Computed values

B1 HfC, C-site F (F_C), 6.25% F doping by r²SCAN → electronic density of states near the Fermi level (within about 0.4 eV) 0.180 states/eV per atom
Ti2RhCuAl8 (P4/mmm), Al-site Hg (Hg_Al) (next to 5 Al, 2 Rh and 2 Ti), 1 of 16 replaced by v2-sregTM → electronic density of states near the Fermi level (within about 0.4 eV) 0.524 states/eV per atom
CoPd5 (R32) by GGA-PBEsol → electronic density of states near the Fermi level (within about 0.4 eV) 1.414 states/eV per atom, spin polarization near the Fermi level -47.59 %, largest local spin magnetic moment μ_spin 2.203 Bohr magnetons
CdI2-type PdTe2 by r²SCAN → electronic density of states near the Fermi level (within about 0.4 eV) 0.461 states/eV per atom